Simulation summary

* β-niobium subnitride (P3̄1m): r²SCAN average DOS within approximately ±0.2 eV of the Fermi level 0.365 states/eV per atom
* Nb₂CN (Imm2): LDA average DOS within approximately ±0.2 eV of the Fermi level 0.519 states/eV per atom, mean carrier speed at the Fermi energy 3.367 10⁵ m/s